CaYB2S6 [R-3], at 0.5 GPa | TM | density of electronic states g(E) within roughly 0.2 eV on either side of the Fermi level: 0.714 states/eV per atom
Sn3Ni2 [P-3m1] | DFT-r2SCAN | calculated band gap: 0.00 eV
WNb2Si3C6 [P3m1] | DFT (LDA) | density of electronic states g(E) within roughly 0.4 eV on either side of the Fermi level: 0.294 states/eV per atom
Zr3Sc2N4 [P-3m1] | SevenNet-0 (machine-learned potential) | lowest optical phonon frequency at Γ (imaginary shown as negative): 67.29 1/cm
Lu2Ge2O7 [P43212] | r2SCAN+D3(BJ)-ATM (remark: without LO-TO splitting) | highest-frequency Γ mode without LO–TO splitting: 906 1/cm
InCoF6 [R-3] | DFT-r2SCAN | a: 5.064 Å | unit-cell parameter c: 13.94 Å | density: 4.630 g/cm³ | nearest-neighbor distance averaged over all atoms: 1.930 Å
LaTaO4 [Cmc21], -1.5% uniaxial strain along [100] | optB88-vdW | calculated smallest direct gap: 3.627 eV
Ga2Cu4N [I4_1/amd] | DFT-PBEsol | cell volume per atom: 12.5 Å^3/atom
PbSiCl6 [Fm-3m] | GLLB-SC (remark: doubtful) | hole effective mass (harmonic mean over directions): 1.991 mₑ
Cu4Ni3Rh [I4/mmm], under 20 GPa pressure | DFT-HSE06 | calculated band gap: 0.00 eV
PbTe [P63/mmc] | TASK | 50th-percentile optical transition energy: 3.370 eV
C5H8N4O4 [Cc], under 4 GPa pressure | rVV10 | hole effective mass (harmonic mean over directions): 2.448 mₑ
GaInNi4Ti2 [P4/mmm] | DFT-r2SCAN | a: 4.103 Å | unit-cell parameter c: 6.375 Å | density: 7.970 g/cm³ | nearest-neighbor distance averaged over all atoms: 2.558 Å
Fe3CrLi4O8 [P2/m], biaxial ε∥ = -1.6%, (001) plane | DFT-r2SCAN | calculated band gap: 0.27 eV
Pt7Co [Fm-3m] | DFT-r2SCAN | max. atomic spin moment ms: 2.363 μB | orbital moment of the most magnetic element: 0.043 μB | Poisson's ratio (Hill): 0.361 | polycrystalline longitudinal sound velocity: 4.277 km s⁻¹ | S-wave velocity of the polycrystalline material: 1.994 km s⁻¹ | elastic Debye temperature θD: 271.3 K
Mn4TiSc [P4/mmm] | DFT-PBEsol | net magnetic moment μ: 0.24 Bohr magnetons per atom
GaIn2N3 [P-4m2] | r2SCAN0 | calculated smallest direct gap: 1.987 eV
GaHg2LiSe4 [I-4] | DFT-PBEsol (remark: without LO-TO splitting) | highest-frequency Γ mode without LO–TO splitting: 365 1/cm
Zn4CdSe3Te2 [Cm] | DFT-r2SCAN | elastic Debye temperature θD: 235.5 K
SnSe [Pm-3m], in the PbSe lattice | DFT-r2SCAN | density of electronic states g(E) within roughly 0.2 eV on either side of the Fermi level: 0.444 states/eV per atom | mean Fermi speed: 5.628 10⁵ m/s
PtLiRbF6 [P-31m] | SCAN+rVV10 (remark: doubtful: it includes the strain energy of another functional's geometry) | formation energy: -1.79 eV/atom
Ga7Pt2Sc [I4/mmm], biaxial ε∥ = -2.4%, (110) plane | DFT-r2SCAN | out-of-plane strain ε⊥ for the (110) orientation: 3.248 %
Co4Fe3Si [I4/mmm] | DFT-PBEsol | density: 8.315 g/cm³ | nearest-neighbor distance averaged over all atoms: 2.397 Å | a: 3.894 Å | unit-cell parameter c: 11.36 Å | mean bond length between the Fe site and its 8 nearest neighbours: 2.418 Å
AgCu2Sn4 [C2/m], on the lattice of NiCu2Sn4 | DFT-PBEsol | bulk modulus: 128 GPa
PbV4SiN2 [P2/m] | DFT-PBEsol (remark: without LO-TO splitting) | highest-frequency Γ mode without LO–TO splitting: 701 1/cm
CsLi2AsI6 [R-3] | MACE-MPA-0 (machine-learned potential) | bulk modulus: 8 GPa
Pb2CuWO6 [Fm-3m] | PBEsol+SOC | net magnetic moment μ: 0.10 Bohr magnetons per atom
Zn8Cd3 [C2/m] | DFT-r2SCAN (remark: doubtful: it relaxed to a cell whose proportions differ from the given one's by over 8%) | density of electronic states g(E) within roughly 0.4 eV on either side of the Fermi level: 0.255 states/eV per atom
FeMn5 [Cmmm] | PET-OMat-S (machine-learned potential) (remark: without LO-TO splitting) | highest-frequency Γ mode without LO–TO splitting: 283 1/cm
MoSr3O6 [P2_1/c], biaxial ε∥ = -1%, (100) plane | DFT-r2SCAN | distance from oxygen to the furthest atom in its first coordination sphere: 1.940 Å | out-of-plane strain ε⊥ for the (100) orientation: 1.240 %
β-brass (ZnCu), biaxial ε∥ = -0.75%, (111) plane | DFT-PBEsol (remark: without LO-TO splitting) | highest-frequency Γ mode without LO–TO splitting: 219 1/cm
Pd5Mg2P2 [P4/mmm] | DFT-HSE06 | formation energy: -0.82 eV/atom